First-principles data

Formula & Case & Theory & Remark & Result \\
\hline
amorphous InGaZnO4 of low density (5.24 g/cm³) & O atom (bonded to 2 Ga and 1 Zn; 3.65 Å from the defect) at an O vacancy holding two H (charge +2; as one H on metal and a hydroxyl; the missing O was bonded to 2 Ga and 1 Zn; nearest metals Ga at 1.7 Å, Ga at 1.9 Å, In at 4.0 Å, Ga at 4.0 Å and Zn at 4.2 Å) & LAK on r²SCAN geometries & such values missed their lab check; a learned potential made the glass; the sign means little, as η is near 1 & ¹⁷O NMR quadrupolar coupling parameter C_Q -3.99 MHz \\
amorphous indium gallium oxide with an atomic In:Ga ratio of 3:1 & O atom (bonded to 2 In and 1 Ga; 2.77 Å from the defect) at an O vacancy holding one H (charge +1; as H on metal; the missing O was bonded to 1 In and 2 Ga; nearest metals Ga at 1.7 Å, In at 2.2 Å, Ga at 2.4 Å, Ga at 2.7 Å and Ga at 3.5 Å) & r²SCAN & such values missed their lab check; a learned potential made the glass & ¹⁷O NMR quadrupolar coupling parameter C_Q 5.30 MHz; EFG asymmetry parameter η 0.63 \\
amorphous multicomponent oxide with In, Ga and Zn cations in a mole ratio of 5:1:6 & O atom (bonded to 2 In and 2 Zn; 3.06 Å from the defect) at interstitial H (charge -1; as a hydroxyl; nearest metals Zn at 2.5 Å, In at 2.6 Å, In at 2.6 Å, Ga at 2.7 Å and Zn at 2.9 Å) & LAK on r²SCAN geometries & such values missed their lab check; a learned potential made the glass; it may ionize in a larger cell; metals trap two of the electrons, and in HSE06 such forms are almost never as stable as charge +1 & ¹⁷O NMR quadrupolar coupling parameter C_Q 3.72 MHz \\
amorphous multicomponent oxide with In, Ga and Zn cations in a mole ratio of 4:2:3 & O atom (bonded to 3 In and 1 Ga; to 2 In and 1 Ga without the defect; 3.56 Å from the defect) at an O vacancy (charge +2; the missing O was bonded to 2 In, 1 Ga and 1 Zn; nearest metals Zn at 2.0 Å, In at 2.2 Å, Ga at 2.3 Å, In at 2.6 Å and Zn at 3.1 Å) & HSE06 on r²SCAN geometries & such values missed their lab check; a learned potential made the glass & ¹⁷O NMR quadrupolar coupling parameter C_Q 2.35 MHz \\
amorphous multicomponent oxide with In, Ga and Zn cations in a mole ratio of 10:1:1 & O atom (bonded to 4 In; to 3 In without the defect; 3.55 Å from the defect) at an O vacancy holding one H (charge +1; as H on metal; the missing O was bonded to 3 In; nearest metals In at 2.1 Å, In at 2.3 Å, In at 2.4 Å, In at 2.9 Å and Zn at 3.2 Å) & r²SCAN & such values missed their lab check; a learned potential made the glass & ¹⁷O NMR quadrupolar coupling parameter C_Q 3.47 MHz; EFG asymmetry parameter η 0.16 \\
amorphous multicomponent oxide with In, Ga and Zn cations in a mole ratio of 2:1:1 & O atom (bonded to 2 In and 1 Ga; to 2 In, 1 Ga and 1 Zn without the defect; 3.91 Å from the defect) at interstitial H (charge +1; as a hydroxyl; nearest metals Ga at 2.3 Å, In at 2.4 Å, Ga at 2.5 Å, Ga at 2.8 Å and In at 3.0 Å) & HSE06 on r²SCAN geometries & such values missed their lab check; a learned potential made the glass & ¹⁷O NMR quadrupolar coupling parameter C_Q 5.44 MHz \\
amorphous indium zinc oxide with an atomic In:Zn ratio of 1:3 & O atom (bonded to 1 In and 2 Zn; 3.35 Å from the defect) at an O vacancy (charge 0; the missing O was bonded to 1 In and 3 Zn; nearest metals Zn at 1.7 Å, In at 1.9 Å, Zn at 1.9 Å, Zn at 2.2 Å and Zn at 3.0 Å) & HSE06 on r²SCAN geometries & such values missed their lab check; a learned potential made the glass; it may ionize in a larger cell & ¹⁷O NMR quadrupolar coupling parameter C_Q 5.40 MHz \\
amorphous multicomponent oxide with In, Ga and Zn cations in a mole ratio of 2:2:1 & O atom (bonded to 2 In and 1 Ga; 1.85 Å from the defect) at interstitial H (charge +1; as a hydroxyl; nearest metals Ga at 2.4 Å, Ga at 2.4 Å, In at 2.9 Å, In at 3.1 Å and Ga at 3.1 Å) & LAK on r²SCAN geometries & such values missed their lab check; a learned potential made the glass & ¹⁷O NMR quadrupolar coupling parameter C_Q 3.29 MHz \\
amorphous In-Ga-Zn oxide (In:Ga:Zn = 5:1:3) & O atom (bonded to 2 In, 1 Ga and 1 Zn; 3.65 Å from the defect) at an O vacancy (charge 0; the missing O was bonded to 2 In, 1 Ga and 1 Zn; nearest metals In at 1.6 Å, In at 2.0 Å, Zn at 2.5 Å, Ga at 2.8 Å and Zn at 3.6 Å) & HSE06 on r²SCAN geometries & such values missed their lab check; a learned potential made the glass & ¹⁷O NMR quadrupolar coupling parameter C_Q 3.29 MHz \\
amorphous multicomponent oxide with In, Ga and Zn cations in a mole ratio of 2:1:2 & O atom (of a hydroxyl; neighbours Zn at 2.10 Å (which has 4 O), In at 2.19 Å (6 O), In at 2.19 Å (5 O); H at 0.995 Å; 0.99 Å from the defect) at interstitial H (charge -1; as a hydroxyl; nearest metals In at 2.6 Å, Zn at 2.7 Å, In at 2.7 Å, In at 2.7 Å and In at 2.8 Å) & r²SCAN & such values missed their lab check; a learned potential made the glass; it may ionize in a larger cell; metals trap two of the electrons, and in HSE06 such forms are almost never as stable as charge +1; includes a lasting rearrangement of the glass & ¹⁷O NMR quadrupolar coupling parameter C_Q -4.59 MHz; EFG asymmetry parameter η 0.76 \\
amorphous In-Ga-Zn oxide (In:Ga:Zn = 1:1:2) & O atom (bonded to 1 In and 3 Zn; 3.78 Å from the defect) at an O vacancy (charge +2; the missing O was bonded to 1 Ga and 2 Zn; nearest metals Zn at 1.9 Å, Zn at 2.1 Å, Ga at 2.6 Å, Ga at 3.1 Å and Zn at 3.2 Å) & HSE06 on r²SCAN geometries & such values missed their lab check; a learned potential made the glass & ¹⁷O NMR quadrupolar coupling parameter C_Q -3.30 MHz \\
amorphous In-Ga oxide (In:Ga = 2:1) & O atom (bonded to 4 In at 2.08 to 2.46 Å), defect-free, quenched sample 2 & LAK on r²SCAN geometries & such values missed their lab check; a learned potential made the glass & ¹⁷O NMR quadrupolar coupling parameter C_Q 3.10 MHz \\
amorphous In-Zn oxide (In:Zn = 2:1) & O atom (bonded to 3 In and 1 Zn; 3.05 Å from the defect) at an O vacancy (charge 0; the missing O was bonded to 3 In; nearest metals In at 1.6 Å, In at 2.0 Å, In at 2.3 Å, In at 3.6 Å and In at 3.6 Å) & LAK on r²SCAN geometries & such values missed their lab check; a learned potential made the glass; it may ionize in a larger cell & ¹⁷O NMR quadrupolar coupling parameter C_Q -2.71 MHz \\
amorphous Ga-Zn oxide (Ga:Zn = 1:2) & O atom (bonded to 3 Zn; to 4 Zn without the defect; 3.17 Å from the defect) at an O vacancy (charge 0; the missing O was bonded to 1 Ga and 3 Zn; nearest metals Zn at 1.5 Å, Ga at 1.7 Å, Zn at 2.0 Å, Zn at 3.1 Å and Zn at 3.2 Å) & HSE06 on r²SCAN geometries & such values missed their lab check; a learned potential made the glass; the sign means little, as η is near 1 & ¹⁷O NMR quadrupolar coupling parameter C_Q -4.21 MHz \\
amorphous In-Ga-Zn oxide (In:Ga:Zn = 3:1:2) & O atom (bonded to 3 In and 1 Zn; 3.64 Å from the defect) at an O vacancy (charge +2; the missing O was bonded to 2 In and 1 Zn; nearest metals Zn at 2.0 Å, In at 2.3 Å, In at 2.6 Å, Ga at 3.2 Å and Zn at 3.3 Å) & LAK on r²SCAN geometries & such values missed their lab check; a learned potential made the glass & ¹⁷O NMR quadrupolar coupling parameter C_Q -1.81 MHz \\
amorphous multicomponent oxide with In, Ga and Zn cations in a mole ratio of 2:1:3 & O atom (bonded to 1 In, 1 Ga and 1 Zn; 2.91 Å from the defect) at an O vacancy (charge 0; the missing O was bonded to 2 In, 1 Ga and 1 Zn; nearest metals In at 1.9 Å, In at 2.2 Å, Ga at 2.4 Å, Zn at 3.0 Å and Zn at 3.4 Å) & LAK on r²SCAN geometries & such values missed their lab check; a learned potential made the glass; includes a lasting rearrangement of the glass & ¹⁷O NMR quadrupolar coupling parameter C_Q -1.85 MHz \\